First-principles data

formula; theory; remark; desorption rate constant at 200 °C, log10(k/s⁻¹); desorption rate constant at 300 °C, log10(k/s⁻¹); desorption rate constant at 400 °C, log10(k/s⁻¹)
CH3CH2CHCH2/Mo(110) adsorption system; detailed balance with unit sticking on r2SCAN+rVV10//rev-vdW-DF2; the same calculation in rev-vdW-DF2 missed its lab check on binding energies; -5.2; -1.1; 1.7